r2SCAN+rVV10 run on Sr5As2S2 in P2_1/c finished: magnetic moment = 0.0 μ_B/atom
r²SCAN run on EuCo2C2 in I4/mmm finished: magnetic moment = 1.4 μ_B/atom